First-principles data

Na4MoO5 in P-1 | DFT-r2SCAN | average volume per atom 11.9 Å3/atom
NaVO2(OH)2 in P212121 | DFT-r2SCAN | average volume per atom 11.0 Å3/atom
Hf3NbC2N2 in R-3m | DFT-r2SCAN | average volume per atom 11.8 Å3/atom
Rb3BaH5 in P-3m1 | DFT-r2SCAN | average volume per atom 24.3 Å3/atom